Computed values

Compound	Space group	Case	Theory	Remark	ab-plane electron-phonon resistivity at room temperature [μΩ·cm]	Phonon-limited resistivity along the c axis at room temperature [μΩ·cm]	Electron-phonon coupling constant λ	Electron MFP at room temperature [nm]	experiment
tetragonal Y₂TeSe	No. 99	-	DFT (r2SCAN)	-	55.01	181.0	0.993	2.982	-
tetragonal MgSc₄Zr	No. 123	-	DFT (r2SCAN)	-	64.96	147.5	0.638	2.153	-
hexagonal LaIrNi	No. 187	-	DFT (r2SCAN)	doubtful	54.11	31.36	0.164	21.29	-
rock-salt TiN	No. 225	-2.4% biaxial strain in the (111) plane	DFT (r2SCAN)	-	13.68	14.91	0.694	4.375	unstrained TiN (Fm-3m): resistivity = 21.7 μΩ cm (bulk); unstrained TiN (rock-salt, Fm-3m): resistivity = 25 μΩ cm
tetragonal Y₂AgCu₃	No. 99	-	DFT (r2SCAN)	-	17.68	27.70	0.306	8.879	-
tetragonal Ba₂SrMg	No. 123	on the lattice of Ba2SrZn	DFT (PBEsol)	-	66.13	197.1	0.635	3.149	-
trigonal SrLaAg₂Sb₂	No. 164	-	DFT (r2SCAN)	-	64.80	300.2	0.460	3.814	-
TiTaMoRu	P4mm	-	DFT (r2SCAN)	-	12.19	16.52	0.459	8.322	-
HfTa3CN3	P3m1	-	DFT (r2SCAN)	-	58.99	38.17	0.753	3.443	-
tetragonal Hf₂Te	No. 139	on the lattice of Ti2Te	DFT (PBEsol)	-	19.20	13.87	0.488	6.161	-
trigonal V₂Ta	No. 164	on the lattice of V2W	DFT (PBEsol)	-	28.89	24.34	1.212	1.920	-
Hf2Nb2Al3	P6/mmm	-	DFT (r2SCAN)	-	63.23	36.84	0.649	3.190	-
TiNi2Si	P63/mmc	-	DFT (r2SCAN)	-	30.60	82.13	0.407	6.520	-
rhombohedral Ti₂NbMo₃N₆	No. 146	-	DFT (r2SCAN)	doubtful: differences from other cells or methods may come from unequal k-meshes, smearings or other settings	36.06	114.4	0.669	3.260	-
hexagonal Zr₆Si₂Al	No. 189	-	DFT (r2SCAN)	-	176.2	55.07	0.797	1.979	-
tetragonal Ni₅SnSb	No. 123	on the lattice of Pt5SnSb	DFT (r2SCAN)	-	50.12	33.65	0.375	3.942	-
hexagonal Rh₃In	No. 194	-	DFT (PBEsol)	-	17.33	17.54	0.226	8.406	-
tetragonal Pd₃Al₂	No. 139	-	DFT (r2SCAN)	-	5.953	9.140	0.291	16.52	-
hexagonal Sc₂Se	No. 194	-	DFT (PBEsol)	-	102.1	85.83	0.524	1.595	-
tetragonal LaScCuSi₂	No. 119	-	DFT (r2SCAN)	-	95.51	41.74	0.469	4.025	-
Mg6InSn	P4/mmm	-	DFT (r2SCAN)	-	7.638	8.637	0.375	14.57	-
rhombohedral TiZrCN	No. 160	on the lattice of HfZrCN	DFT (r2SCAN)	-	30.52	29.21	0.748	3.632	-
tetragonal ScHfTi₂P₂	No. 107	-	DFT (r2SCAN)	-	20.74	56.03	0.324	5.599	-
tetragonal SrIrGa₃	No. 107	-	DFT (r2SCAN)	-	22.45	37.47	0.637	5.554	-